At the r2SCAN+rVV10 level, a surface F atom (bonded to Hf; 0.5 Å below the adsorbate-free surface's top heavy atom) beside intact adsorbed HCOOH on F-terminated m-HfO2(-111) (18.3 F nm⁻²) (coverage = 0.76/nm2) (remark: the surface is metastable, as it has a lower form; a bond of the surface opens) shows a F–Hf bond length of 1.91 Å.